{"compound": "Si(001)–Al2O3 interface", "system": "O atom (bonded to 1 Si at 1.63 Å and 1 Al at 1.73 Å with an angle of 161°; 3.3 Å from the defect's centre; 1.2 Å into the amorphous Al2O3 from the interface) at a Si dangling bond (backed by three Si) (charge -1; 0.2 Å into the Si from the interface) in a stack", "method": "HSE06 ΔSCF", "remark": "atoms' shifts narrowly missed their lab check; one small model of the interface", "O 1s BE shift vs. the same atom without the defect [eV]": -0.54}
{"compound": "underdense amorphous InGaZnO4 of density 5.53 g/cm³", "system": "In atom (neighbours O at 2.03, 2.08, 2.18 and 2.23 Å; H at 1.94 Å; nearest metal In at 3.06 Å; 1.94 Å from the defect) at an O vacancy holding one H (charge +1; as H on metal; the missing O was bonded to 4 In; nearest metals In at 2.2 Å, In at 2.3 Å, In at 2.5 Å, In at 2.5 Å and Ga at 3.5 Å)", "method": "LAK on r²SCAN geometries", "remark": "such values missed their lab check, which had only other elements; a learned potential made the glass", "indium-115 quadrupolar coupling C_Q [MHz]": -235, "asymmetry parameter η of the electric field gradient tensor": 0.87}
{"compound": "the reaction C2H4* → 2 CH2* on Al/Co-terminated CoAl(110)", "method": "harmonic transition-state theory on RPBE//rev-vdW-DF2", "remark": "the program warned about an electronic state", "log10 kf(200 °C) in s⁻¹": 1.1, "log10 kf(300 °C) in s⁻¹": 3.3, "log10 kf(400 °C) in s⁻¹": 4.8, "log10(k_rev/s⁻¹) at 300 °C, per site at unit coverages": 6.6, "log10 of the probability of reaction per surface impingement from the gas at 300 °C": -8.6}
{"compound": "In-Ga-O in the amorphous phase (In:Ga at. ratio 1:1)", "system": "O atom (bonded to 1 In and 2 Ga at 1.82 to 2.28 Å), quenched structure 4, no defects", "method": "r²SCAN", "remark": "such values missed their lab check; a learned potential made the glass", "oxygen-17 quadrupolar coupling C_Q [MHz]": 5.87, "asymmetry parameter η of the electric field gradient tensor": 0.24}
{"compound": "Rh(CH2CHCH2)3 on Rh(211)", "method": "r²SCAN+rVV10//rev-vdW-DF2", "remark": "the same calculation in rev-vdW-DF2 missed its lab check on binding energies; some starts fell apart, so it may be short-lived; the slab's lower magnetic state isn't used", "adsorption Gibbs free energy ΔG_ads(T, p) at T = 200 °C and p = 10 Pa, harmonic approximation [eV]": -3.71, "adsorption Gibbs free energy ΔG_ads(T, p) at T = 300 °C and p = 10 Pa, harmonic approximation [eV]": -3.43, "adsorption Gibbs free energy ΔG_ads(T, p) at T = 400 °C and p = 10 Pa, harmonic approximation [eV]": -3.14}
{"compound": "α-Al2O3", "space_group": "R-3c", "system": "interstitial Fe (Fe_i), charge +3, spin 1/2, about Ci symmetry, nucleus: Fe with 6 O at 1.88 to 1.89 Å and 2 Al at 2.27 Å, part of the defect and with the most spin", "method": "HSE06", "remark": "transition-metal guests' couplings missed their lab check; the orbital term is left out, and may be large", "⁵⁷Fe hyperfine principal value of smallest magnitude [MHz]": -17.0, "⁵⁷Fe hyperfine principal value of intermediate magnitude [MHz]": 18.1, "⁵⁷Fe hyperfine A-tensor principal value (largest in magnitude) [MHz]": -43.8, "core polarisation contribution to the ⁵⁷Fe Fermi contact coupling [MHz]": -32.3}
{"compound": "isolated In adatom on H-covered Si(111) (H bound 1:1 to the top-layer Si atoms)", "method": "transition-state theory on rev-vdW-DF2 with r²SCAN+rVV10's prefactor", "remark": "the same calculation in r2SCAN+rVV10 missed its lab check on barriers; a lower site between the capping atoms may have been missed; only a scale, as the barrier is under 3 kT", "site-to-site jump frequency per path along the easiest direction at 25 °C [s⁻¹]": 4.4e+10, "site-to-site jump frequency per path along the easiest direction at 100 °C [s⁻¹]": 8e+10, "site-to-site jump frequency per path along the easiest direction at 250 °C [s⁻¹]": 1.6e+11, "site-to-site jump frequency per path along the easiest direction at 400 °C [s⁻¹]": 2.3e+11}
{"compound": "gas-phase dissociative electron attachment e⁻ + IrCp(C4H6) → Ir(C4H6) + Cp⁻", "system": "ligand: butadiene", "method": "PBE0-D3(BJ)//ωB97X-D3(BJ)", "remark": "not checked against measurements", "thermochemical onset at 0 K [eV]": 3.72}
{"compound": "gas-phase reaction TeMe2 + NH3 → TeMe(NH2) + CH4", "method": "CCSD(T)//PBE0-D3(BJ)", "remark": "not checked against measurements", "ΔH(298 K) of reaction [kJ/mol]": 12.9}
{"compound": "gaseous ReF5", "system": "name: rhenium pentafluoride", "method": "CCSD(T)//ωB97X-D3(BJ)", "remark": "not checked against measurements", "adiabatic ionization energy [eV]": 10.40, "VEA [eV]": 2.19, "adiabatic electron affinity Eea [eV]": 3.43, "vertical detachment energy (VDE) of the anion [eV]": 4.21}
{"compound": "gas-phase fragmentation of the YHCl2⁻ anion to YCl2⁻ and atomic hydrogen", "method": "ωB97M-V//ωB97X-D3(BJ)", "remark": "not checked against measurements", "dissociation energy at 0 K [eV]": 2.68}
{"compound": "bare TiN(100)", "system": "reaction [C4H4N]* + Ru(tmm)(CO)3 → [C4H4N]Ru(tmm)(CO)2* + CO (Ru(tmm)(CO)3 = tricarbonyl(trimethylenemethane)ruthenium) at a full inhibitor layer of pyrrole (bound by pyrrole → C4H4N* + ½ H2; 3.9 per nm²), 1.78 nm² cell", "method": "r²SCAN+rVV10", "remark": "not checked against measurements; a higher saddle may lie on the way; from a constrained structure, not a true saddle", "apparent activation energy relative to the separated reactants [eV]": 1.51, "surface reaction barrier starting from the adsorbed state [eV]": 2.55}